When H2O adsorbed on a full inhibitor layer of 1-octanethiol (bound by OctSH + OH* → C8H17S* + H2O; 4.2 per nm²) on amorphous HfO2 with 6.7 OH per nm² (1.19 nm² cell) is calculated with r2SCAN+rVV10 (remark: one patch of a glass that a learned potential made), the shortest O–Hf distance between the molecule and the surface (O in the molecule, Hf in the surface) is 2.31 Å, the shortest H–O distance between the molecule and the surface (H in the molecule, O in the surface) is 1.75 Å, the shortest H–S distance between the molecule and the surface (H in the molecule, S in the surface) is 2.61 Å and the net Bader charge on the adsorbed molecule is -0.01 e.